Q: What does LC-ωPBE-D3(BJ)/SMD//B3LYP-D4 give for the cleavage of the Si–Si bond in the Si cluster model Si(SiH3)2(OH)-SiH3 by aqueous F⁻ (no further explicit waters, etchant at 1 mol/L, associative path) (remark: this method missed its lab check; with so few waters the separated reactants lie too high, so the etchant seems too reactive)?
A: The ΔGRC relative to isolated reactants (T = 25 °C) is -34.4 kJ/mol, the activation free energy from the separated reactants to the first transition state (Si–F bond formation) at 25 °C is -5.9 kJ/mol, the ΔG of the first intermediate (adduct) vs. separated reactants at 25 °C is -30.6 kJ/mol, the Gibbs free energy of TS2 (Si–Si bond cleavage) relative to the separated reactants at 25 °C is 8.1 kJ/mol, the G_rel of intermediate 2 after bond scission and attachment of a new group to the center (25 °C, reference: separated reactants) is -2.6 kJ/mol and the Gibbs energy ΔG of transition state 3 (hydrogen transfer step) with respect to infinitely separated reactants at 25 °C is -3.1 kJ/mol.

Task: estimate the r²SCAN-D4/SMD//B3LYP-D4 result for the reaction of the HF2⁻ anion with Si(CH3)3–NHSiH3 (model compound for SiCN) that cleaves the Si–N linkage in water (plus 3 explicit H2O, etchant conc. 1 M, proceeding associatively) (remark: this method missed its lab check).
Answer: ΔGRC relative to isolated reactants (T = 25 °C) 21.7 kJ/mol, activation free energy from the separated reactants to the first transition state (Si–F bond formation) at 25 °C 76.4 kJ/mol, Gibbs free energy of the intermediate (adduct) relative to the separated reactants at 25 °C 47.7 kJ/mol and ΔG(separated reactants → product complex) at 25 °C -8.7 kJ/mol